First-principles data

SiF$_{4}$ adsorbed on fluorinated anatase TiO$_{2}$(101), with 5.2 terminal F and 5.2 bridging F per nm², 0.86 intact molecules per nm² by r2SCAN+rVV10 => shortest nonbonded distance from adsorbate F to surface Ti 3.54 Å, largest change in Si-F bond length on adsorption 0.006 Å